Calculated properties

rev-vdW-DF2 gives adsorbed IrH(PF<sub>3</sub>)<sub>3</sub> on Al/Ir-terminated IrAl(110) a shortest adsorbate-to-substrate Ir–Al bond distance of 2.58 angstrom, a d<sub>min</sub>(Ir_ads-Ir_surf) of 2.91 angstrom, a shortest adsorbate-to-substrate P–Ir bond distance of 2.47 angstrom, a shortest adsorbate-to-substrate H–Ir bond distance of 1.74 angstrom, a max. Ir-P bond length (adsorbate) of 2.31 angstrom and a max. F-P bond length (adsorbate) of 1.64 angstrom.